{"formula": "amorphous In-Ga mixed oxide with a molar In-to-Ga ratio of 2:1", "case": "O atom (bonded to 2 In and 2 Ga; to 1 In and 2 Ga without the defect; 3.20 Å from the defect) at an O vacancy (charge 0; the missing O was bonded to 2 In and 2 Ga; nearest metals In at 1.8 Å, Ga at 1.8 Å, In at 2.1 Å, Ga at 2.3 Å and Ga at 3.7 Å)", "xc": "LAK on r²SCAN geometries", "remark": "such values missed their lab check; a learned potential made the glass", "C_Q(¹⁷O) [MHz]": 1.89}
{"formula": "amorphous Ga-Zn mixed oxide with a molar Ga-to-Zn ratio of 1:5", "case": "O atom (bonded to 1 Ga and 3 Zn; 2.74 Å from the defect) at an O vacancy holding one H (charge +1; as H on metal; the missing O was bonded to 4 Zn; nearest metals Zn at 1.9 Å, Zn at 2.0 Å, Zn at 2.0 Å, Zn at 2.4 Å and Zn at 3.1 Å)", "xc": "DFT (r2SCAN)", "remark": "such values missed their lab check; a learned potential made the glass; the sign means little, as η is near 1", "C_Q(¹⁷O) [MHz]": -2.16, "quadrupole asymmetry parameter η": 0.97}
{"formula": "amorphous In-Ga mixed oxide with a molar In-to-Ga ratio of 1:1", "case": "O atom (bonded to 3 In and 1 Ga at 1.88 to 2.56 Å), non-defective cell, melt-quench realization 7", "xc": "DFT (r2SCAN)", "remark": "such values missed their lab check; a learned potential made the glass", "C_Q(¹⁷O) [MHz]": 3.71, "quadrupole asymmetry parameter η": 0.29}
{"formula": "non-crystalline In–Ga–Zn oxide with [In]:[Ga]:[Zn] = 5:1:6", "case": "O atom (bonded to 1 In and 3 Zn; 3.27 Å from the defect) at interstitial H (charge -1; as H on metal; nearest metals Zn at 1.6 Å, In at 2.0 Å, In at 3.3 Å, In at 3.3 Å and Zn at 3.4 Å)", "xc": "HSE06 on r²SCAN geometries", "remark": "such values missed their lab check; a learned potential made the glass; usually not the lowest form at this charge", "C_Q(¹⁷O) [MHz]": 2.27}
{"formula": "amorphous In-Ga mixed oxide with a molar In-to-Ga ratio of 1:2", "case": "O atom (bonded to 1 In and 2 Ga; 3.86 Å from the defect) at interstitial H (charge +1; as a hydroxyl; nearest metals Ga at 2.5 Å, In at 2.9 Å, In at 2.9 Å, Ga at 3.0 Å and Ga at 3.2 Å)", "xc": "HSE06 on r²SCAN geometries", "remark": "such values missed their lab check; a learned potential made the glass; the structure isn't a minimum in HSE06", "C_Q(¹⁷O) [MHz]": 4.52}
{"formula": "non-crystalline In–Ga–Zn oxide with [In]:[Ga]:[Zn] = 1:3:6", "case": "O atom (bonded to 1 In, 1 Ga and 1 Zn at 1.82 to 2.12 Å) (the higher in coupling of 2 such), non-defective cell, melt-quench realization 8", "xc": "DFT (r2SCAN)", "remark": "such values missed their lab check; a learned potential made the glass", "C_Q(¹⁷O) [MHz]": 3.94, "quadrupole asymmetry parameter η": 0.38}
{"formula": "amorphous In-Ga-Zn oxide (In:Ga:Zn = 10:1:1)", "case": "O atom (bonded to 3 In and 1 Zn; 3.84 Å from the defect) at an O vacancy (charge +2; the missing O was bonded to 2 In and 1 Zn; nearest metals Zn at 2.2 Å, In at 2.3 Å, In at 2.9 Å, Ga at 3.0 Å and In at 3.6 Å)", "xc": "DFT (r2SCAN)", "remark": "such values missed their lab check; a learned potential made the glass", "C_Q(¹⁷O) [MHz]": 3.35, "quadrupole asymmetry parameter η": 0.23}
{"formula": "non-crystalline In–Ga–Zn oxide with [In]:[Ga]:[Zn] = 3:1:2", "case": "O atom (bonded to 2 In, 1 Ga and 1 Zn; 3.41 Å from the defect) at two interstitial H from a split H2 (charge 0; as one H on metal and a hydroxyl; the metals nearest to either H are Zn at 1.6 Å, Zn at 1.9 Å, Ga at 2.3 Å, Zn at 2.5 Å and In at 2.7 Å)", "xc": "LAK on r²SCAN geometries", "remark": "such values missed their lab check; a learned potential made the glass; includes a lasting rearrangement of the glass", "C_Q(¹⁷O) [MHz]": 3.03}
{"formula": "amorphous In-Ga-Zn oxide (In:Ga:Zn = 1:4:1)", "case": "O atom (bonded to 3 Ga; 2.53 Å from the defect) at interstitial H (charge +1; as a hydroxyl; nearest metals Ga at 2.5 Å, Ga at 2.5 Å, Ga at 2.8 Å, Ga at 2.8 Å and In at 3.0 Å)", "xc": "DFT (r2SCAN)", "remark": "such values missed their lab check; a learned potential made the glass", "C_Q(¹⁷O) [MHz]": 5.61, "quadrupole asymmetry parameter η": 0.32}
{"formula": "amorphous Ga-Zn mixed oxide with a molar Ga-to-Zn ratio of 5:1", "case": "O atom (bonded to 3 Ga and 1 Zn; 3.76 Å from the defect) at an O vacancy (charge +2; the missing O was bonded to 2 Ga and 1 Zn; nearest metals Ga at 1.8 Å, Zn at 2.4 Å, Ga at 2.5 Å, Ga at 3.2 Å and Ga at 3.5 Å)", "xc": "HSE06 on r²SCAN geometries", "remark": "such values missed their lab check; a learned potential made the glass; the sign means little, as η is near 1", "C_Q(¹⁷O) [MHz]": 2.07}
{"formula": "amorphous In-Zn mixed oxide with a molar In-to-Zn ratio of 2:1", "case": "O atom (bonded to 1 In and 3 Zn; 2.74 Å from the defect) at interstitial H (charge -1; as a hydroxyl; nearest metals Zn at 2.4 Å, In at 2.5 Å, Zn at 2.8 Å, Zn at 2.8 Å and Zn at 2.9 Å)", "xc": "DFT (r2SCAN)", "remark": "such values missed their lab check; a learned potential made the glass; it may ionize in a larger cell; metals trap two of the electrons, and in HSE06 such forms are almost never as stable as charge +1; includes a lasting rearrangement of the glass", "C_Q(¹⁷O) [MHz]": 2.70, "quadrupole asymmetry parameter η": 0.28}
{"formula": "amorphous In-Ga-Zn oxide (In:Ga:Zn = 3:1:1)", "case": "O atom (bonded to 1 In, 1 Ga and 1 Zn; 3.32 Å from the defect) at an O vacancy with one H 3.4 Å away (charge -1; as H on metal; the missing O was bonded to 2 In, 1 Ga and 1 Zn; the metals nearest to the vacant site are In at 1.9 Å, In at 1.9 Å, In at 2.5 Å, Zn at 2.5 Å and Ga at 3.3 Å)", "xc": "LAK on r²SCAN geometries", "remark": "such values missed their lab check; a learned potential made the glass; metals trap two of the electrons, and in HSE06 such forms are almost never as stable as charge +1", "C_Q(¹⁷O) [MHz]": 5.50}
{"formula": "amorphous Ga-Zn mixed oxide with a molar Ga-to-Zn ratio of 2:1", "case": "O atom (bonded to 2 Ga and 1 Zn; 2.79 Å from the defect) at an O vacancy holding two H (charge 0; as two H on metals; the missing O was bonded to 3 Ga; nearest metals Ga at 1.8 Å, Ga at 2.1 Å, Ga at 2.2 Å, Zn at 3.4 Å and Ga at 3.5 Å)", "xc": "LAK on r²SCAN geometries", "remark": "such values missed their lab check; a learned potential made the glass", "C_Q(¹⁷O) [MHz]": 3.97}
{"formula": "amorphous In-Zn mixed oxide with a molar In-to-Zn ratio of 5:1", "case": "O atom (bonded to 2 In and 1 Zn; 2.90 Å from the defect) at an O vacancy holding one H (charge +1; as H on metal; the missing O was bonded to 2 In and 2 Zn; nearest metals Zn at 1.9 Å, In at 2.2 Å, In at 2.3 Å, Zn at 2.7 Å and In at 3.8 Å)", "xc": "DFT (r2SCAN)", "remark": "such values missed their lab check; a learned potential made the glass", "C_Q(¹⁷O) [MHz]": 5.05, "quadrupole asymmetry parameter η": 0.30}
{"formula": "amorphous In-Zn mixed oxide with a molar In-to-Zn ratio of 1:5", "case": "O atom (bonded to 4 Zn; 3.14 Å from the defect) at interstitial H (charge +1; as a hydroxyl; nearest metals Zn at 2.3 Å, Zn at 2.4 Å, Zn at 2.6 Å, Zn at 2.7 Å and Zn at 2.8 Å)", "xc": "DFT (r2SCAN)", "remark": "such values missed their lab check; a learned potential made the glass; includes a lasting rearrangement of the glass", "C_Q(¹⁷O) [MHz]": -3.33, "quadrupole asymmetry parameter η": 0.78}
{"formula": "non-crystalline In–Ga–Zn oxide with [In]:[Ga]:[Zn] = 2:3:1", "case": "O atom (bonded to 1 In, 2 Ga and 1 Zn at 1.89 to 2.18 Å), non-defective cell, melt-quench realization 7", "xc": "DFT (r2SCAN)", "remark": "such values missed their lab check; a learned potential made the glass; the sign means little, as η is near 1", "C_Q(¹⁷O) [MHz]": 2.10, "quadrupole asymmetry parameter η": 0.95}